Simulation summary

L12 Au3Cu, in the unit cell of LiAu3; PBEsol; mean distance to the closest neighbouring atom: 2.816 angstrom; mean Cu-site bond distance (CN = 12): 2.816 angstrom
AlGaN2 (P4/mmm), -3% [001] uniaxial strain, lateral dimensions fixed; PBEsol; mean distance to the closest neighbouring atom: 2.009 angstrom; shortest Al–neighbor distance in the first coordination shell: 2.009 angstrom; maximum first-shell Al–neighbour separation r_max: 2.070 angstrom
Al2Ga2P3As (P3m1), in the unit cell of In2Al2P3As; PBEsol; mean distance to the closest neighbouring atom: 2.469 angstrom; mean Ga-site bond distance (CN = 4): 2.468 angstrom
TiMoN2 (P-6m2), in the unit cell of HfTiN2; PBEsol; mean distance to the closest neighbouring atom: 2.182 angstrom; mean Mo-site bond distance (CN = 6): 2.180 angstrom
hexagonal close-packed Os, +2.25% [0001]/[1-100] shear strain; PBEsol; mean distance to the closest neighbouring atom: 2.641 angstrom; shortest Os–neighbor distance in the first coordination shell: 2.641 angstrom; maximum first-shell Os–neighbour separation r_max: 2.728 angstrom
TiB2 (P6/mmm), on the lattice of VB2; PBEsol; mean distance to the closest neighbouring atom: 1.908 angstrom; mean Ti-site bond distance (CN = 12): 2.280 angstrom
layered CoLiO2, under biaxial strain of +1.5% in the (0001) plane, other dimensions fixed; PBEsol; mean distance to the closest neighbouring atom: 1.968 angstrom; shortest Co–neighbor distance in the first coordination shell: 1.921 angstrom; maximum first-shell Co–neighbour separation r_max: 1.921 angstrom
Pb2SnS2Se (I4/mmm), +1.5% biaxial strain in the (001) plane, other dimensions held; PBEsol; mean distance to the closest neighbouring atom: 2.936 angstrom; shortest S–neighbor distance in the first coordination shell: 2.895 angstrom; maximum first-shell S–neighbour separation r_max: 3.001 angstrom
WSTe (F-43m), in the unit cell of ReSTe; PBEsol; mean distance to the closest neighbouring atom: 2.503 angstrom; mean W-site bond distance (CN = 3): 2.361 angstrom
zinc-blende GaAs (F-43m), +0.75% shear strain between [110] and [001]; PBEsol; mean distance to the closest neighbouring atom: 2.460 angstrom; shortest Ga–neighbor distance in the first coordination shell: 2.460 angstrom; maximum first-shell Ga–neighbour separation r_max: 2.468 angstrom
ZrMo2 (Fd-3m), on the lattice of ZrZn2; PBEsol; mean distance to the closest neighbouring atom: 2.721 angstrom; mean Mo-site bond distance (CN = 6): 2.573 angstrom
δ-TiH2 (Fm-3m), under biaxial strain of -4.5% in the (001) plane, other dimensions fixed; PBEsol; mean distance to the closest neighbouring atom: 1.838 angstrom; shortest Ti–neighbor distance in the first coordination shell: 1.838 angstrom; maximum first-shell Ti–neighbour separation r_max: 1.838 angstrom